First-principles data

Formula & System & Functional & Remark & Result \\
\hline
an N vacancy near the interface of pseudomorphic Al0.25Ga0.75N on GaN(0001) & 3.6 Å into the GaN from interface 2, the N face, (000-1), of GaN against Al0.25Ga0.75N, at a site bonded to 4 Ga & HSE06 & one site in one model & net spin moment (charge state +3) 0.00 μB; shortest distance across the vacancy, Ga-Ga (charge state +3) 3.87 Å \\
Nb_Mo in free-standing monolayer 2H-MoS2 under 2% biaxial compressive strain & - & HSE06 & such sites, shapes and spins missed their lab check & net spin moment (charge 0) 1 μB; distance from the Nb atom to its nearest neighbour, S (charge 0) 2.40 Å; Bader charge of the Nb atom (charge 0) 1.70 e; net spin moment (charge -1) 0.0 μB; distance from the Nb atom to its nearest neighbour, S (charge -1) 2.42 Å; Bader charge of the Nb atom (charge -1) 1.68 e \\
substitutional defect Rh_W in an unsupported 2H-WSe2 sheet one monolayer thick & - & HSE06 & such sites, shapes and spins missed their lab check & net spin moment (charge +2) 1 μB; distance from the Rh atom to its nearest neighbour, Se (charge +2) 2.45 Å; Bader charge of the Rh atom (charge +2) 0.08 e; net spin moment (charge +1) 0.0 μB; distance from the Rh atom to its nearest neighbour, Se (charge +1) 2.43 Å; Bader charge of the Rh atom (charge +1) 0.07 e \\
V_O–H complex near the a-Al2O3/a-In3GaZn2O8 interface & within non-crystalline Al2O3, 1.3 Å from interface no. 1 & HSE06 & one site in one model & net spin moment (charge state +1) 0.00 μB; length of the H atom's shortest bond, to Al (charge state +1) 1.587 Å; intrinsic atomic orbital (IAO) charge of the H atom (charge state +1) -0.26 e \\
C vacancy near the interface of SiO2 on 4H-SiC(11-20) & on the 4H-SiC side, 3.8 Å from interface 1, site with 4 Si nearest neighbors & HSE06 & one site in one model & net spin moment (charge state +1) 1 μB; shortest distance across the vacancy, Si-Si (charge state +1) 3.01 Å; largest Hirshfeld spin of one atom, on Si (charge state +1) 0.20 μB \\
V_O + F near the interface of a-SiO2 on a-InGaZnO4 (model 2) & within non-crystalline InGaZnO4, 3.2 Å from interface no. 1 & HSE06 & one site in one model & net spin moment (charge state +1) 0.00 μB; length of the F atom's shortest bond, to Ga (charge state +1) 1.847 Å; intrinsic atomic orbital (IAO) charge of the F atom (charge state +1) -0.55 e \\
an O vacancy near the interface of amorphous Al2O3 on amorphous SiO2 & 0.5 Å into the amorphous SiO2 from interface 1, at a site bonded to 1 Al + 1 Si & HSE06 & one site in one model & net spin moment (charge state 0) 0.00 μB; shortest distance across the vacancy, Si-Al (charge state 0) 2.58 Å \\
isolated tungsten adatom on an unsupported 2H-WTe2 monolayer & - & HSE06 & the same atoms are lower as another defect; such sites, shapes and spins missed their lab check & net spin moment (charge +1) 5 μB; net spin moment (charge 0) 6 μB \\
substitutional defect Co_Se in an unsupported 2H-MoSe2 sheet one monolayer thick & - & HSE06 & the spin is unsure; may be a broken-symmetry spin state; such sites, shapes and spins missed their lab check & net spin moment (charge -1) 2 μB \\
Ge on Se's site in free-standing monolayer InSe & - & HSE06 & such sites, shapes and spins missed their lab check & net spin moment (charge +2) 0.0 μB; distance from the Ge atom to its nearest neighbour, In (charge +2) 2.56 Å; Bader charge of the Ge atom (charge +2) -0.50 e; net spin moment (charge +1) 1 μB; distance from the Ge atom to its nearest neighbour, In (charge +1) 2.55 Å; Bader charge of the Ge atom (charge +1) -0.47 e \\
an O vacancy with added 2 H near the interface of amorphous Al2O3 on amorphous InGaZnO4 & 6.4 Å into the amorphous InGaZnO4 from interface 1 & HSE06 & one site in one model; the passivant doesn't stay bonded at the defect; its depth differs with its charge & net spin moment (charge state +4) 0.00 μB \\
H interstitial near where Al2O3 meets the (0001) face of GaN & a-Al2O3/GaN(0001) (Ga face) interface 1, 3.7 Å into the a-Al2O3, 1 O bonded at q = +1, 2 Al bonded at q = -1 & HSE06 & one site in one model & net spin moment (charge state 0) 1 μB; length of the H atom's shortest bond, to Al (charge state 0) 1.935 Å; intrinsic atomic orbital (IAO) charge of the H atom (charge state 0) 0.01 e; largest Hirshfeld spin of one atom, on H (charge state 0) 0.30 μB \\
single N atom on a pristine freestanding 1H-WS2 monolayer & translocation transition state & RPBE-D3(0) on r2SCAN+rVV10 geometries & bonds of the sheet break open & net spin moment 1 μB \\
dangling bond on a Si atom back-bonded to two Si atoms and one Ge atom near the interface of nitrided SiO2 with Si0.75Ge0.25(110) pseudomorphically strained to Si & 0.7 Å deep in Si0.75Ge0.25, measured from interface 1 & HSE06 & one site in one model & net spin moment (charge state 0) 1 μB; length of the Si atom's shortest bond, to Si (charge state 0) 2.323 Å; intrinsic atomic orbital (IAO) charge of the Si atom (charge state 0) -0.07 e; largest Hirshfeld spin of one atom, on Si (charge state 0) 0.57 μB \\
O2 on Se's site in free-standing monolayer 1T-SnSe2 & - & HSE06 & such sites, shapes and spins missed their lab check & net spin moment (charge +2) 0.0 μB; net spin moment (charge +1) 1 μB; net spin moment (charge 0) 0.0 μB \\
Si dangling bond (backed by two Si and one O) near the interface of SiO2 on Si(001) under 1.5% biaxial compression & 0.8 angstroms inside the silicon from interface 2 & HSE06 & one site in one model & net spin moment (charge state -1) 0.00 μB; length of the Si atom's shortest bond, to O (charge state -1) 1.682 Å; intrinsic atomic orbital (IAO) charge of the Si atom (charge state -1) 0.27 e \\
unsupported single-layer h-BN containing one N monovacancy (V_N) with a single Si atom on it & relaxed defect has out-of-plane asymmetry, one face labeled upper, at the transition state for passing through it & RPBE-D3(0) on r2SCAN+rVV10 geometries & - & net spin moment 1 μB \\
substitutional Sn on an Ga site with added H near the amorphous HfO2/amorphous InGa3Zn2O8 interface & within non-crystalline InGa3Zn2O8, 1.4 Å from interface no. 1 & HSE06 & one site in one model; the passivant doesn't stay bonded at the defect & net spin moment (charge state +2) 0.00 μB \\
O vacancy whose neighbors include 2 N in place of 2 O, near the interface of a-Al2O3 on a-InGa3Zn2O8 & within non-crystalline InGa3Zn2O8, 0.3 Å from interface no. 1 & HSE06 & one site in one model & net spin moment (charge state 0) 0.00 μB \\
an extra La atom in hydrogenated amorphous silicon carbide (SiC:H) with 42% H & charge +1, mean over cells & r2SCAN & the glass is a bond-switching model & net spin moment (at the transition state of migration) 0 μB; distance from La to its nearest atom (at the transition state of migration) 2.12 Å; strain energy of the glass (at the transition state of migration) 5.63 eV \\
Mo vacancy near the interface of h-BN on monolayer MoS2 & z = 3.1 Å into the ML MoS2 from interface 2, site with 6 S nearest neighbours & HSE06+D3(BJ) & one site in one model & net spin moment (charge state -2) 0.00 μB; shortest distance across the vacancy, S-S (charge state -2) 2.03 Å; largest Hirshfeld spin of one atom, on Mo (charge state -2) 0.21 μB \\
vacant O site near the interface of (001)-oriented monoclinic HfO2 on amorphous SiO2 & depth 5.9 Å into m-HfO2 measured from interface 1, 3 Hf neighbours & HSE06 & one site in one model & net spin moment (charge state -2) 0.00 μB; shortest distance across the vacancy, Hf-Hf (charge state -2) 3.12 Å \\
substitutional P at a Si dangling-bond site back-bonded to three N atoms near the SiO2/Si3N4 interface & within non-crystalline Si3N4, 6.8 Å from interface no. 1 & HSE06 & one site in one model & net spin moment (charge state -2) 0.00 μB; length of the P atom's shortest bond, to N (charge state -2) 1.767 Å; intrinsic atomic orbital (IAO) charge of the P atom (charge state -2) 0.33 e \\
O vacancy near the interfaces of Hf0.5Zr0.5O2 over SiO2 on Si(001) & 3.7 Å into the amorphous Hf0.5Zr0.5O2 from interface 3, the second interface of SiO2 with Hf0.5Zr0.5O2, at a site bonded to 2 Hf + 1 Zr & HSE06 & one site in one model & net spin moment (charge state +1) 1 μB; shortest distance across the vacancy, Hf-Hf (charge state +1) 3.24 Å; largest Hirshfeld spin of one atom, on Hf (charge state +1) 0.42 μB \\
adsorbed O atom on an isolated WS2 monolayer (2H polytype) with both in-plane lattice constants expanded by 4% & - & HSE06 & such sites, shapes and spins missed their lab check & net spin moment (charge 0) 0.0 μB; distance from the O atom to its nearest neighbour, S (charge 0) 1.47 Å; height of the O atom above the sheet's outer atomic plane (charge 0) 1.36 Å; Bader charge of the O atom (charge 0) -1.27 e \\
regular Sn-Al bond with added H near the interface of amorphous Al2O3 on SnO(001) & 0.7 Å deep in SnO, measured from interface 1 & HSE06+D3(BJ) & one site in one model; the passivant doesn't stay bonded at the defect; the defect moves or rebonds away from this site & net spin moment (charge state -1) 0.00 μB; length of the H atom's shortest bond, to Sn (charge state -1) 1.848 Å; intrinsic atomic orbital (IAO) charge of the H atom (charge state -1) -0.24 e \\
substitutional Zr on the Se site in freestanding 1T-ZrSe2 monolayer & - & HSE06 & the same atoms are lower as another defect; the spin is unsure; such sites, shapes and spins missed their lab check & net spin moment (charge +2) 2 μB \\
F on Se's site in free-standing monolayer MoSSe (Janus 2H) & - & HSE06 & such sites, shapes and spins missed their lab check & net spin moment (charge +1) 0.0 μB; distance from the F atom to its nearest neighbour, Mo (charge +1) 2.19 Å; Bader charge of the F atom (charge +1) -0.73 e; net spin moment (charge 0) 1 μB; distance from the F atom to its nearest neighbour, Mo (charge 0) 2.13 Å; Bader charge of the F atom (charge 0) -0.75 e \\
Mg substituting for B in free-standing single-layer h-BN & - & HSE06 & such sites, shapes and spins missed their lab check & net spin moment (charge +1) 2 μB; distance from the Mg atom to its nearest neighbour, N (charge +1) 1.96 Å; Bader charge of the Mg atom (charge +1) 1.71 e; net spin moment (charge 0) 1 μB; distance from the Mg atom to its nearest neighbour, N (charge 0) 1.89 Å; Bader charge of the Mg atom (charge 0) 1.69 e \\
substitutional Sn on an In site with added H near the amorphous HfO2/amorphous In2O3 interface & within non-crystalline In2O3, 6.6 Å from interface no. 1 & HSE06 & one site in one model & net spin moment (charge state +2) 0.00 μB \\
O vacancy in the vicinity of the a-InGaZnO4/a-HfO2 interface & d = 4.1 Å from interface 2 into a-InGaZnO4, first shell 1 Ga / 3 In & HSE06 & one site in one model & net spin moment (charge state +1) 1 μB; shortest distance across the vacancy, Ga-In (charge state +1) 3.15 Å; largest Hirshfeld spin of one atom, on In (charge state +1) 0.19 μB \\
one Ar atom on free-standing monolayer h-BN with a triangular nine-atom hole (six B and three N) whose 9 rim atoms each carry one H & physically adsorbed & r2SCAN+rVV10 & - & net spin moment 0.00 μB \\